First-principles data

dimorphite (As4S3) (Pnma)
functional: r²SCAN
E_coh: 3.03 eV/atom